First-principles data

According to MACE-MPA-0 (machine-learned potential), a nanosheet of TaSe<sub>2</sub> has a lowest zone-centre optic mode frequency (negative when imaginary) of 128.8 cm-1.
According to MACE-MPA-0 (machine-learned potential), LaAgSTe (P2<sub>1</sub>/c) ((010) in-plane biaxial strain of -1.6%) has an E<sub>strain</sub> of 3.647 meV/atom and an average in-plane normal stress (+ tensile, − compressive) of -1.458 GPa.
According to PBE, Fe<sub>7</sub>NiB<sub>4</sub> (Amm2) has a magnetization M of 1.11 μB/atom.
At the CHGNet 0.3.0 (machine-learned potential) level, GaAl<sub>3</sub>As<sub>4</sub> (Amm2) (uniaxial strain ε = -3% along [100]) shows an E<sub>strain</sub> of 1.531 meV/atom and a longitudinal stress in uniaxial tension (+) or compression (−) of -0.701 GPa.
At the PBEsol level, marcasite-type RuP2 (Pnnm) shows a calculated min. direct gap of 0.978 eV.
At the PET-OMAD-S (machine-learned potential) level, trigonal Ga₂AlBi₃ (P-3m1, #164) shows a single-crystal elastic constant C44 of 8.91 GPa.
According to HSE06@PBE, InGaP<sub>2</sub> (P3m1) has a calculated min. direct gap of 1.463 eV. In the lab, Ga0.5In0.5P (alloy, F-43m) shows a band gap of 1.85 eV (direct).
According to PBEsol, Sc<sub>2</sub>GaY<sub>2</sub>N<sub>5</sub> (I4/mmm) (uniaxial strain ε = +0.5% along [100]) (remark: doubtful: the gap is so narrow that the bands may be crossed or inverted) has a calculated min. direct gap of 0.141 eV.
At the HSE06@PBE level, Cd<sub>4</sub>HfSnO<sub>8</sub> (P2/m) (at a pressure of 2.5 GPa) shows a calculated min. direct gap of 2.480 eV.
According to PET-MAD-S 1.6 (machine-learned potential), AgCu<sub>2</sub>Sn (Pm) has a volume of 15.7 Å³ per atom.
According to PBEsol, MgCu2-type ZrV<sub>2</sub> has a near-Fermi-level density of states (DOS, window half-width ≈ 0.2 eV) of 1.867 states/eV per atom.
According to PW91, a nanosheet of HfBiCl (+2% equibiaxial in-plane strain) has a calculated electronic band gap of 0.00 eV.
According to PET-OMAD-S (machine-learned potential), Lu2ScIn9 (P-3m1) (-2.4% biaxial strain in the (11-20) plane, other dimensions held) has an E<sub>strain</sub> of 12.51 meV/atom and an average in-plane normal stress (+ tensile, − compressive) of -3.972 GPa.
At the PBEsol level, Sc<sub>2</sub>GaAlO<sub>6</sub> (P-6m2) (biaxially strained by -3.6% in the (11-20) plane, cell otherwise fixed) shows a calculated min. direct gap of 3.930 eV.
According to r2SCAN, CdSiAs<sub>2</sub> (P3m1) has a near-Fermi-level density of states (DOS, window half-width ≈ 0.2 eV) of 0.336 states/eV per atom and an avg. Fermi velocity v<sub>F</sub> of 3.790 10⁵ m/s.
According to HSE06, Pb<sub>2</sub>MgS<sub>2</sub>Se (P3m1) (same cell size and shape as Pb<sub>2</sub>CdS<sub>2</sub>Se) has a calculated min. direct gap of 1.202 eV.